Calculated properties

compound  space group  case  method  mean nearest neighbour distances (Mo–Mn) [Å]  mean nearest neighbour distances (Mo–B) [Å]  mean nearest neighbour distances (Mn–Mn) [Å]  mean nearest neighbour distances (Mn–B) [Å]
YMo$_{0.25}$Mn$_{0.75}$B$_{4}$  Pbam  random alloy  r2SCAN  2.50  2.33  2.55  2.30